Calculated properties

Task: estimate the r2SCAN+rVV10 result for a 2-atom zinc cluster on oxygen-covered Mo(110) (1/2 monolayer, three-fold hollows, 2×1) (lowest-energy flat-lying configuration).
Answer: smallest Zn-Zn separation within the cluster 2.59 angstrom, distance to the nearest surface O atom 2.55 angstrom, cluster net charge from Bader analysis 0.28 e, total Hirshfeld spin moment of the cluster 0.0 μ_B and adhesion energy relative to the free cluster frozen in its supported geometry (positive = bound) 2.56 eV

Q: What does r2SCAN+rVV10 give for Zn_2 cluster supported on a MoTe$_{2}$ monolayer (most stable 3D or vertical isomer)?
A: The smallest Zn-Zn separation within the cluster is 2.69 angstrom, the distance to the nearest surface Te atom is 3.07 angstrom, the cluster net charge from Bader analysis is 0.18 e, the total Hirshfeld spin moment of the cluster is 0.0 μ_B and the adhesion energy relative to the free cluster frozen in its supported geometry (positive = bound) is 0.36 eV.

Q: What does r2SCAN+rVV10 give for a 3-atom Zn cluster on monolayer WS2 (lowest flat-lying form)?
A: The smallest Zn-Zn separation within the cluster is 2.63 angstrom, the distance to the nearest surface S atom is 3.02 angstrom, the cluster net charge from Bader analysis is 0.29 e, the total Hirshfeld spin moment of the cluster is 0.0 μ_B and the adhesion energy relative to the free cluster frozen in its supported geometry (positive = bound) is 0.82 eV.

Q: What does r2SCAN+rVV10 give for a Zn cluster of 3 atoms on the Si(111) surface, each top Si site bearing a single CH$_{3}$ (lowest-energy flat-lying configuration) (remark: may include a change of the surface itself)?
A: The smallest Zn-Zn separation within the cluster is 2.69 angstrom, the distance to the nearest surface H atom is 2.93 angstrom, the cluster net charge from Bader analysis is 0.04 e, the total Hirshfeld spin moment of the cluster is 0.0 μ_B and the adhesion energy relative to the free cluster frozen in its supported geometry (positive = bound) is 0.41 eV.